First-principles data

Q: What does DFT (PBEsol) give for N2TaTi3 (Imm2)?
A: The transverse speed of sound in a polycrystal is 3.422 km/s and the elastic Debye temperature is 490.5 K.

Task: estimate the DFT (PBEsol) result for AlNbO4 (aluminum orthoniobate) (F-43m).
Answer: transverse speed of sound in a polycrystal 3.089 km/s and elastic Debye temperature 362.6 K

Q: What does DFT (PBEsol) give for CoPd8 (I4/mmm)?
A: The transverse speed of sound in a polycrystal is 2.445 km/s and the elastic Debye temperature is 337.7 K.

Task: estimate the PET-OMAD-S (machine-learned potential) result for Al4PdPt (P4/mmm).
Answer: transverse speed of sound in a polycrystal 2.617 km/s and elastic Debye temperature 339.9 K